Task: estimate the B3LYP-D4/C-PCM result for the SiGe model cluster SiF$_{3}$-Ge(SiH$_{3}$)$_{3}$ at the second transition state of its silicon–germanium bond scission by HF in aqueous medium (3 further explicit waters, etchant at 1 mol/L, associative path; at this point: Si-Ge breaks).
Answer: Si–Ge_LG distance (LG: leaving group) 3.246 Å and absolute value of the imaginary frequency 82 1/cm

Q: What does B3LYP-D4/C-PCM give for TS3 (aq.) of HF$_{2}$⁻/NH$_{4}$⁺ etching of the Si-Ge bond in cluster SiH(OH)$_{2}$-GeH$_{3}$ modelling SiGe (3 further explicit waters, etchant at 1 mol/L, its parts already together, associative path; at this point: H transfer)?
A: The Si–Ge_LG distance (LG: leaving group) is 6.144 Å and the absolute value of the imaginary frequency is 983 1/cm.

Q: What does B3LYP-D4/C-PCM give for the second transition state in the aqueous cleavage of the Si-Ge bond of Si(OH)3-Ge(SiH3)3 (a cluster model of SiGe) by HF (3 further explicit waters, etchant at 1 mol/L, associative path; at this point: Si-Ge breaks)?
A: The Si–Ge_LG distance (LG: leaving group) is 2.876 Å and the absolute value of the imaginary frequency is 40 1/cm.

Task: estimate the B3LYP-D4/C-PCM result for the second transition state in the aqueous oxidation of the Si-Ge bond of SiH2(GeH3)-GeH3 (a cluster model of SiGe) by H2O2 (2 further explicit waters, etchant at 1 mol/L, multistep oxidation; at this point: Ge-O forms, Si-Ge breaks, O-O breaks and H transfer).
Answer: Si–Ge_LG distance (LG: leaving group) 2.491 Å and absolute value of the imaginary frequency 486 1/cm